DFT results

| formula | case | theory | remark | transport cross-section σ_tr at E = 100 eV [Å²] | transport cross-section σ_tr at E = 300 eV [Å²] | transport cross-section σ_tr at E = 1000 eV [Å²] | transport cross-section σ_tr at E = 3000 eV [Å²] |
|---|---|---|---|---|---|---|---|
| free pair of neutral chlorine and tantalum atoms | collision treated classically, repulsive wall only, lowest state found, as a function of relative translational energy | scalar-relativistic r2SCAN | not checked against measurements | 4.12 | 2.55 | 1.35 | 0.698 |